GW (G0W0 from LDA) run on MoS₃SeW [P3m1], sheared by +6.75% between the [1-100] and [11-20] axes (remark: doubtful) finished: calculated smallest direct gap = 2.033 eV
mBJ run on GeO₆SiTi [P2], (001)-plane biaxial strain: -3%, cell clamped out of plane finished: calculated smallest direct gap = 5.519 eV
B3LYP run on hexagonal gallium nitride finished: calculated smallest direct gap = 3.642 eV [experiment: band gap = 3.5 eV (bulk)]
HSE06 run on Cd3S2Te [P3m1], -1% biaxial strain in the (0001) plane finished: calculated smallest direct gap = 0.508 eV
HSEsol run on HfO₈Ti₃ [Cmmm], under uniaxial strain of +1.5% in the [010] direction finished: calculated smallest direct gap = 3.559 eV
LDA run on Ge2ZrTiO6 [I4mm], at 10 GPa finished: calculated smallest direct gap = 2.171 eV
PBE0@PBE run on BGa₂InN₄ [P3m1], 4 GPa finished: calculated smallest direct gap = 2.783 eV
GFN1-xTB (tight binding) run on GeSi3 [P-4m2], +2.4% biaxial strain in the (100) plane (remark: doubtful: the gap is so narrow that the bands may be crossed or inverted) finished: calculated smallest direct gap = 0.325 eV
HSE06@PBE run on CdSeTe₅Zn₅ [P3m1] finished: calculated smallest direct gap = 1.213 eV
PBE0@PBE run on AgBiBr₄ [P2/m], 1 GPa finished: calculated smallest direct gap = 3.252 eV
HSE06@PBE run on Y2InGaO6 [P-6m2], at 6 GPa finished: calculated smallest direct gap = 4.215 eV
HSE06 run on LaYAl2O6 [P-3m1] finished: calculated smallest direct gap = 5.247 eV